## K2ZrSnS4 [P2/c]
r²SCAN+rVV10 results
energy to give off solid S: 1.11 eV per S atom
mass that the first step gives off as S: 7.7 %

## cubic CoNa3H6 [Fm-3m, cubic]
r2SCAN results
volume: 10 Å³/atom